DFT results

unsupported 8-cation-layer HfO$_{2}$ (100) slab cleaved from the tetragonal P42/nmc phase, indexed with a = 3.6 Å, b = 3.6 Å, c = 5.2 Å, 1 × (O → 2 Cl) per 37 Å² surface cell on each side | r2SCAN+rVV10 (remark: not checked against measurements; it may have no barrier to the lower form; only metastable) | mean cation Bader charge in cation layer 1 (counted from the surface, mean of both faces) 2.59 e | mean cation Bader charge in cation layer 2 (counted from the surface, mean of both faces) 2.66 e | mean cation Bader charge in cation layer 3 (counted from the surface, mean of both faces) 2.67 e | mean cation Bader charge in cation layer 4 (counted from the surface, mean of both faces) 2.68 e
isolated slab with 6 metal-atom layers built from bulk P21/c ZrO$_{2}$ in the (001) orientation, adsorbate density 2 HF/27 Å² on each face | r2SCAN+rVV10 (remark: not checked against measurements) | mean cation Bader charge in cation layer 1 (counted from the surface, mean of both faces) 2.73 e | mean cation Bader charge in cation layer 2 (counted from the surface, mean of both faces) 2.67 e | mean cation Bader charge in cation layer 3 (counted from the surface, mean of both faces) 2.67 e
unsupported 8-cation-layer (101) slab cleaved from ferroelectric o-Hf$_{0.5}$Zr$_{0.5}$O$_{2}$ (Pca21), polarization along c, Hf and Zr on alternating planes, (1×2) surface cell of 74 Å² with 1 OH⁻ bound to the positive side and 1 H⁺ to the negative side | r2SCAN+rVV10 (remark: not checked against measurements) | mean cation Bader charge in cation layer 1 (counted from the polarization's positive face) 2.59 e | mean cation Bader charge in cation layer 2 (counted from the polarization's positive face) 2.65 e | mean cation Bader charge in cation layer 3 (counted from the polarization's positive face) 2.67 e | mean cation Bader charge in cation layer 4 (counted from the polarization's positive face) 2.67 e | mean cation Bader charge in cation layer 5 (counted from the polarization's positive face) 2.67 e | mean cation Bader charge in cation layer 6 (counted from the polarization's positive face) 2.67 e
free-standing β-Ga$_{2}$O$_{3}$ (001) slab (C2/m phase) with 6 cation layers, indexed with a = 12.2 Å, b = 3.0 Å, c = 5.8 Å, (2×1) slab, each surface with 2 adsorbed H$_{2}$O per 37 Å² | r2SCAN+rVV10 (remark: not checked against measurements) | mean cation Bader charge in cation layer 1 (counted from the surface, mean of both faces) 1.96 e | mean cation Bader charge in cation layer 2 (counted from the surface, mean of both faces) 1.96 e | mean cation Bader charge in cation layer 3 (counted from the surface, mean of both faces) 1.96 e
free-standing (112)-oriented anatase TiO$_{2}$ film (I41/amd, 6 cation layers thick), pristine surfaces, ε$_{biaxial}$ = -2% | r2SCAN+rVV10 (remark: not checked against measurements) | mean cation Bader charge in cation layer 1 (counted from the surface, mean of both faces) 2.24 e | mean cation Bader charge in cation layer 2 (counted from the surface, mean of both faces) 2.35 e | mean cation Bader charge in cation layer 3 (counted from the surface, mean of both faces) 2.35 e
(10$\bar{1}$0)-cut slab of B4 (wurtzite, P63mc) GaN with 6 cationic layers and vacuum on both sides, 2×1 supercell, 2 HCl adsorbed on each surface per 33 Å² cell | r2SCAN+rVV10 (remark: not checked against measurements) | mean cation Bader charge in cation layer 1 (counted from the surface, mean of both faces) 1.64 e | mean cation Bader charge in cation layer 2 (counted from the surface, mean of both faces) 1.62 e | mean cation Bader charge in cation layer 3 (counted from the surface, mean of both faces) 1.62 e
free-standing (110) film of 5 cation layers cut from zinc blende (F-43m) AlN, Miller indices referred to a 4.4 × 4.4 × 4.4 Å cell, clean surface | r2SCAN+rVV10 (remark: not checked against measurements) | mean cation Bader charge in cation layer 1 (counted from the surface, mean of both faces) 2.35 e | mean cation Bader charge in cation layer 2 (counted from the surface, mean of both faces) 2.41 e | mean cation Bader charge in cation layer 3 (counted from the surface, mean of both faces) 2.40 e